Computed values

Crystal, Symmetry, Theory, Result
Zn2Fe3CrO8, R-3m, "HSE06, on the structure from r²SCAN+U, of the electrons alone, at long wavelengths", birefringence δ 0.013; optical index n 2.156
Sc2Zn3, Cmcm, r²SCAN, "√⟨v_F²⟩ 4.15 10⁵ m/s; ωp,a 5.32 eV; plasma energy along the b direction 1.65 eV; c-axis plasma energy ħω_p 3.49 eV"